Simulation summary

Q: What does r2SCAN on a learned potential's paths give for V$_\text{Cl}$ migration in monoclinic ClLa$_{3}$O$_{8}$Si$_{2}$ (C2/c, monoclinic) (ion charge: -1, path: the easiest)?
A: The migration barrier is 0.89 eV.

Task: estimate the hybrid DFT (HSE06) result for interstitial Al diffusion in bulk 2H-molybdenum disulfide (singly positive).
Answer: migration barrier (within the (0 0 1) plane) 1.35 eV

Q: What does hybrid DFT (HSE06) give for interstitial C diffusion in zinc-blende gallium phosphide (doubly positive)?
A: The migration barrier (in all three dimensions) is 1.32 eV.

Task: estimate the RPA+ on r2SCAN's orbitals result for interstitial Fe diffusion in wurtzite beryllium oxide (net charge 0, unpaired electrons: 2) (remark: this method missed its lab check).
Answer: migration barrier (within the (0 0 1) plane) 0.54 eV